First-principles data

| Crystal | System | Functional | Remark | Result |
|---|---|---|---|---|
| amorphous HfO$_2$ surface with an OH density of 6.7 nm⁻² | trichloro(cyclopentadienyl)hafnium adsorbed on a full inhibitor layer of acetic acid (bound by AcOH + OH* → C2H3O2* + H2O; 6.7 per nm²), less one molecule per cell,, 1.19 nm² supercell | transition-state theory on HSE06-D3(BJ)//r2SCAN+rVV10 | not checked against measurements; one patch of a glass that a learned potential made; with estimated vibrations | Arrhenius activation energy of molecular desorption (250 °C) 1.32 eV; log10 of the rate constant of molecular desorption in s⁻¹ (150 °C) 3.1; log10 of the rate constant of molecular desorption in s⁻¹ (250 °C) 6.1; log10 of the rate constant of molecular desorption in s⁻¹ (350 °C) 8.1 |
| F-terminated amorphous SiO$_2$ (4.1 F nm⁻²) | reaction MoOCl4 → MoOCl3* + Cl* (opening one of the surface's Si-O bonds), surface cell area 1.45 nm², p = 10 Pa | transition-state theory on HSE06-D3(BJ)//r2SCAN+rVV10 | r2SCAN+rVV10 missed its lab check on sticking probabilities; a higher saddle may lie on the way; one patch of a glass that a learned potential made; the slab has a lower form; with estimated vibrations | log10 of the rate constant of the reaction from the adsorbed state in s⁻¹ (250 °C) -1.1 |
| bare Ru(0001) | reaction SiH2(NEt2)2 → C8H21N2Si* + H* (by C-H scission; SiH2(NEt2)2 = bis(diethylamino)silane) at a full inhibitor layer of butanethiol (bound by BuSH → C4H9S* + ½ H2; 5.7 per nm²), less one molecule per cell,, 1.57 nm² cell | rev-vdW-DF2//r2SCAN+rVV10 | not checked against measurements | reaction energy (from the separated reactants to the adsorbed products) 0.34 eV |
| clean (100) surface of TiN | reaction LaCp3 → La(C5H5)2* + C5H5* (LaCp3 = tris(cyclopentadienyl)lanthanum) at a full inhibitor layer of aniline (bound by aniline → C6H6N* + ½ H2; 4.5 per nm²), surface cell area 1.78 nm², p = 10 Pa | transition-state theory on r2SCAN+rVV10 | not checked against measurements; a surface atom is drawn up, over an unknown barrier; from a constrained structure, not a true saddle; its electronic state is in doubt; the final products' energy is unknown; with estimated vibrations | log10 of the net rate per site in s⁻¹, ignoring competing reactions (150 °C) -85.6; log10 of the net rate per site in s⁻¹, ignoring competing reactions (250 °C) -69.5; log10 of the net rate per site in s⁻¹, ignoring competing reactions (350 °C) -58.5 |